DFT results

[ωB97M-V//PBE0-D3(BJ)] gas-phase reaction [InMe2I]2 → 2 InMe2I: reaction free energy at 500 K and 1 bar = 16 kJ mol⁻¹, reaction free energy at 700 K and 1 bar = -25 kJ mol⁻¹
[ωB97M-V//PBE0-D3(BJ)] gas-phase reaction Mn(CF3)(CO)5 → Mn(CF3)(CO)4 + CO (remark: this method missed its lab check): reaction free energy at 500 K and 1 bar = 56 kJ mol⁻¹, reaction free energy at 700 K and 1 bar = 23 kJ mol⁻¹